When the OH⁺ + SiF₂ + 2e⁻ fragmentation channel of gas-phase SiF₂(OH) under electron impact is calculated with ωB97M-V//ωB97X-D3(BJ) (remark: not checked against measurements), the minimum energy thermochemically required for the reaction at 0 K is 16.17 eV.

When the electron-induced fragmentation of a free Co(OAc) molecule into a singly charged cobalt cation, neutral OAc and 2 outgoing electrons is calculated with ωB97M-V//ωB97X-D3(BJ) (remark: not checked against measurements), the minimum energy thermochemically required for the reaction at 0 K is 11.35 eV.

We ran r2SCAN-D4//ωB97X-D3(BJ) on dissociative electron ionisation of an isolated TaH₂F molecule giving neutral TaHF, H⁺ and 2 outgoing electrons (remark: not checked against measurements; a ground state's spin is unsure) and found that its minimum energy thermochemically required for the reaction at 0 K is 16.88 eV.

We ran r2SCAN-D4//ωB97X-D3(BJ) on the gas-phase dissociative electron attachment e⁻ + ZrCp2Cl → ZrCp2⁻ + Cl (remark: not checked against measurements) and found that its minimum energy thermochemically required for the reaction at 0 K is 4.69 eV.

When the gas-phase dissociative ionization e⁻ + MoCp → Mo⁺ + Cp + 2 e⁻ is calculated with CCSD(T)//ωB97X-D3(BJ) (remark: not checked against measurements), the minimum energy thermochemically required for the reaction at 0 K is 9.44 eV.

We ran r2SCAN-D4//ωB97X-D3(BJ) on the dissociative attachment process e + SeOF₃ → F⁻ + SeOF₂ in the gas phase (remark: not checked against measurements) and found that its minimum energy thermochemically required for the reaction at 0 K is -2.13 eV.

When the gas-phase dissociative ionization e⁻ + WOBr3 → WOBr2 + Br⁺ + 2 e⁻ is calculated with B2GP-PLYP-D3(BJ)//ωB97X-D3(BJ) (remark: not checked against measurements; a ground state's spin is unsure), the minimum energy thermochemically required for the reaction at 0 K is 15.04 eV.

We ran PBE0-D3(BJ)//ωB97X-D3(BJ) on the ion-pair process e⁻ + AlCl₂(OH₂) → [AlCl₂]⁻ + [H₂O]⁺ + e⁻ (gas phase) (remark: not checked against measurements) and found that its minimum energy thermochemically required for the reaction at 0 K is 11.00 eV.